an O vacancy with added H near the interface of amorphous HfO2 on amorphous In2O3, 0.6 Å into the amorphous In2O3 from interface 1
functional: r²SCAN
remark: one site in one model; a lower structure may be missing; the passivant doesn't stay bonded at the defect; binding against interstitial H probably comes from the glass's unlike sites, not an attraction; includes a wider rearrangement of the stack; not checked against measurements
binding energy versus interstitial H 4.9 Å into amorphous In₂O₃, positive if bound, E_F at the center of the a-In₂O₃ band gap: -0.48 eV